compound  system  theory  remark  H–Cl separation at the saddle point for the bond that forms [angstrom]  Mo–H separation at the saddle point for the bond that forms [angstrom]  H-H separation in the transition state, bond broken in the reaction [angstrom]  lower limit of the transition-state imaginary frequency [cm⁻¹]
Si(100)-(2×1), with one H on each dimer atom, carrying the product of Si-H* + MoO2Cl2 → Si-MoO2Cl* + HCl (with one of its O inserted into a bond of the surface)  reaction MoOCl(μ-O)* + H2 → MoHO(μ-O)* + HCl, 1.18 nm² cell  r2SCAN+rVV10  the precursor's own reaction is doubtful  1.31  1.76  1.87  706